Computed values

At the B2GP-PLYP-D3(BJ)//ωB97X-D3(BJ) level, the gas-phase dissociation C2HCl3 → CHClCCl + Cl (parent molecule: trichloroethylene) (remark: not checked against measurements) shows a D_0 of 3.76 eV. At the TASK level, vacant O site near the boundary between non-crystalline HfO2 and non-crystalline Al2O3 (within a-HfO2, 5.2 Å beyond interface 2, first shell of 4 Hf) (remark: one site in one model; a lower structure may be missing; the same calculation in HSE06 missed its lab check) shows a defect effective U parameter centered on charge state +1 of -0.14 eV. According to harmonic transition-state theory on optB88-vdW//rev-vdW-DF2, the reaction between surface-bound AlF and H that leaves Al and HF adsorbed on the (111) plane of rhodium (remark: the same calculation in rev-vdW-DF2 missed its lab check on barriers; only an estimate, as no saddle converged) has a log10(k_f/s⁻¹) at 200 °C, per site at unit coverages of -11.3, a log10(k_f/s⁻¹) at 300 °C, per site at unit coverages of -6.9, a log10(k_f/s⁻¹) at 400 °C, per site at unit coverages of -3.7 and a log10 of the reverse rate coefficient in s⁻¹ per surface site at 300 °C, for unit coverages of the reacting species of 12.6. At the ωB97X-D3(BJ) level, the transition state of the gas-phase ligand exchange MoO2Cl2 + Al(N(CH3)2)3 → MoO2(N(CH3)2)Cl + Al(N(CH3)2)2Cl (reaction step 1 of 2 on the singlet potential energy surface) shows an Al–Cl separation for the bond created by the reaction of 3.29 Å and a Mayer bond order (MBO) of the Al–Cl bond created during the reaction of 0.05. According to r²SCAN, an O atom (bonded to 2 In and 1 Zn; 3.18 Å from the defect) at an O vacancy (charge 0; the missing O was bonded to 1 In and 2 Zn; nearest metals Zn at 1.4 Å, In at 1.7 Å, Zn at 1.8 Å, In at 3.2 Å and Zn at 3.5 Å) in amorphous phase of InGaZnO4 (270 K/ps quench) (remark: such values missed their lab check; a learned potential made the glass; the structure isn't a minimum in HSE06) has a ¹⁷O QCC (C_Q) of 4.95 MHz and an asymmetry parameter η of the electric field gradient tensor of 0.50. According to rev-vdW-DF2//r2SCAN+rVV10, the reaction RuCpEt(CO)2 → Ru(C5H5)Et(CO)* + CO (RuCpEt(CO)2 = dicarbonyl(cyclopentadienyl)(ethyl)ruthenium) at a full inhibitor layer of bis(dimethylamino)dimethylsilane (bound by SiMe2(NMe2)2 + H* → SiC4H12N* + C2H7N; 0.7 per nm²) on methylated a-SiO2 representing SiOCH, with surface densities of 2.8 nm⁻² for Si-CH3 and 1.4 nm⁻² for OH (1.45 nm² periodic slab model) (remark: not checked against measurements; from a constrained structure, not a true saddle; one patch of a glass that a learned potential made; the slab may have a lower form) has an E_TS − E(separated reactants) of 2.46 eV, a barrier height measured from the adsorbed state of 3.06 eV and a shift of the transition-state energy by the inhibitor, inhibited less uninhibited surface, each at its best site of 1.07 eV. According to harmonic transition-state theory on r2SCAN+rVV10//rev-vdW-DF2, the dissociation of SiCl2N(C(CH3)(NCH(CH3)2))(CH(CH3)2)* into iPr-amd* and SiCl2* on Ni-terminated δ-Ni2Si(100) (b < a < c setting) (iPr-amd: N,N'-diisopropylacetamidinate) (remark: the same calculation in rev-vdW-DF2 missed its lab check on barriers) has a 200 °C forward rate constant, log10(k/s⁻¹) of 7.0, a 300 °C forward rate constant, log10(k/s⁻¹) of 7.9, a 400 °C forward rate constant, log10(k/s⁻¹) of 8.6 and a log10 of the reverse rate coefficient in s⁻¹ per surface site at 300 °C, for unit coverages of the reacting species of 5.7. According to rev-vdW-DF2, PhEt adsorbed on Mo(110) precovered with 8.0 O per nm² (1.12 nm² cell, PhEt: ethylbenzene) (remark: the layer rearranges into a higher form than its reference, and a lower one may exist) has a d(C_ads–Mo_surf), shortest of 2.21 Å and a max. C-C bond length (adsorbate) of 1.54 Å. According to r2SCAN with spin–orbit coupling + Boltzmann transport with a constant mean free path, LaMgCu2 (space group P63/mmc) (r2SCAN structure) (remark: the same calculation in r2SCAN missed its lab check; so anisotropic that a polycrystal's value can lie far from the mean) has a low-field ordinary Hall constant at 295 K for a field applied along the a direction (positive if hole-like) of 2.24 ×10⁻¹⁰ m³/C, a low-field ordinary Hall coeff. (295 K, B ∥ c, n-type negative) of 0.468 ×10⁻¹⁰ m³/C and an orientationally averaged weak-field ordinary Hall coefficient at 295 K of 1.65 ×10⁻¹⁰ m³/C. According to RPBE//rev-vdW-DF2, *CH2CH → *C2H2 + *H over Ir(111) (remark: not checked against measurements) has a reaction energy with each species adsorbed separately of -0.29 eV. At the r2SCAN+rVV10 level, the reaction P=O + H2O → P(OH)-OH of one molecule with one P=O bond in BPSG with an atomic ratio B:P:Si = 3:2:14 (modeled as Si28B6P4O75) (at one 1.45 Å bond picked as typical, with the attacked P bonded to O at 1.45, O at 1.57, O at 1.57 and O at 1.58 Å, and the double bond's O to P at 1.45 Å, the 1st of 2 such) (remark: not checked against measurements; the glass is a bond-switching model; other bonds change too) shows a reactant complex energy with respect to the isolated molecule and the empty glass of -0.63 eV. According to DD-PBE0 on r2SCAN geometries, an extra Rh atom in hydrogenated amorphous silicon carbide (SiC:H) with 42% H (Fermi level at mid-gap) (remark: not checked against measurements; the glass is a bond-switching model; no lower charge was tried) has a q of the most stable charge state of -1 e. According to DD-r2SCAN, the vacancy-vacancy pair (Vac_C–Vac_Si) in 4H-SiC (space group P6_3mc, no. 186) (hk pair with h on the Si sublattice and k on the C sublattice, net magnetic moment 1 μB when the charge is +1 and 2 μB when it is 0) (remark: the spin is unsure; may be a broken-symmetry spin state; such values missed their lab check) has a Franck–Condon energy E_FC in final charge state +1, from the ground-state geometry of initial charge state 0 of 0.27 eV, a HR factor, q = +1, starting at the q = 0 geometry of 4.1, an effective phonon frequency ħΩ for charge state +1 in the +1/0 configuration coordinate diagram of 55 meV, a Franck–Condon energy E_FC in final charge state 0, from the ground-state geometry of initial charge state +1 of 0.27 eV, a HR factor, q = 0, starting at the q = +1 geometry of 4.1 and an effective phonon frequency ħΩ for charge state 0 in the +1/0 configuration coordinate diagram of 54 meV. At the vdW-DF2 level, HCOOH on an otherwise clean Ru(0001) surface (intact molecule, surface coverage 0.99 nm^-2) (remark: the same calculation in r2SCAN+rVV10 missed its lab check; at best metastable, as a reacted form is lower in r2SCAN+rVV10) shows a binding energy to the surface (negative if bound) of -0.59 eV. According to PW6B95-D3(BJ)//ωB97X-D3(BJ), the gas-phase abstraction GeCl4 + SiH3 → GeCl3 + SiH3Cl has a ΔH_r(T = 298 K) of -81.8 kJ/mol. According to r2SCAN+rVV10//rev-vdW-DF2, *CH3CH2CH2C → *CH3CH2CHC + *H on NbSi2(10-12) (Si-terminated) (remark: the same calculation in rev-vdW-DF2 missed its lab check) has an activation energy from the adsorbed reactant of 0.87 eV.